[r2SCAN+rVV10] non-crystalline SiO2 with 4.1 surface OH groups per square nanometer, reaction AsH3 → AsH2* + H* (with the H going to the surface's O, opening one of the surface's Si-O bonds), lateral cell area: 1.45 nm² (remark: one patch of a glass that a learned potential made; the slab has a lower form): d(H–O) of the new bond in the product = 0.96 Å, d(As–Si) of the new bond in the product = 2.34 Å